Computed values

Within r²SCAN+rVV10, cubic Cu$_{3}$Ni(111) (No. 221) (t$_{film}$ = 4.1 Å) (remark: doubtful) is found to have an electronic density of states near the Fermi level (within about 0.2 eV) of 0.616 states/eV per atom. rhombohedral HfTa(11$\bar{2}$0) (No. 166) (t$_{film}$ = 7.6 Å) was studied in r2SCAN meta-GGA, where its electronic density of states near the Fermi level (within about 0.2 eV) equals 1.337 states/eV per atom. A (100) slab of Ag$_{2}$Y$_{3}$ (thickness: approx. 8 Å) was studied in DFT-LDA, where its electronic density of states near the Fermi level (within about 0.2 eV) equals 1.333 states/eV per atom. The (110) surface of rock-salt ZrN (Fm-3m) (9.8 Å film) was studied in DFT (PBE), where its electronic density of states near the Fermi level (within about 0.2 eV) equals 0.370 states/eV per atom. A (010) slab of GeNiPdSi (thickness ≈ 12 Å, indices referred to the ordered cell, Pt substituted for the outermost Ge) was studied in DFT-LDA, where its electronic density of states near the Fermi level (within about 0.2 eV) equals 0.503 states/eV per atom. Within WC, monoclinic CoNiSi$_{4}$(001) (No. 12) (t$_{film}$ = 19.2 Å) is found to have an electronic density of states near the Fermi level (within about 0.2 eV) of 0.280 states/eV per atom. Within DFT-LDA, the (010) surface of Hf2V2CN3 (C2/m) (4.6 Å film) is found to have an electronic density of states near the Fermi level (within about 0.2 eV) of 0.672 states/eV per atom. Within PBE+D3, the (11-20) surface of MgGePAs (R3m) (6.0 Å film) is found to have an electronic density of states near the Fermi level (within about 0.2 eV) of 0.503 states/eV per atom. Within PW91, a (010) slab of ordered W$_{0.5}$Mo$_{0.5}$Si$_{2}$ (film thickness ca. 8 Å, Miller indices {001} in the underlying tetragonal lattice, Ge substitution at the outermost Si positions) (remark: doubtful) is found to have an electronic density of states near the Fermi level (within about 0.2 eV) of 0.570 states/eV per atom. tetragonal CoNiSiSn (No. 99) was studied in DFT (PBE) (remark: doubtful), where its electronic density of states near the Fermi level (within about 0.2 eV) equals 0.622 states/eV per atom. Within DFT (PBE), hcp yttrium (No. 194) is found to have an electronic density of states near the Fermi level (within about 0.2 eV) of 1.926 states/eV per atom. orthorhombic CNZr$_{4}$(010) (No. 65) (t$_{film}$ = 7.7 Å) was studied in optB86b-vdW, where its electronic density of states near the Fermi level (within about 0.2 eV) equals 0.841 states/eV per atom.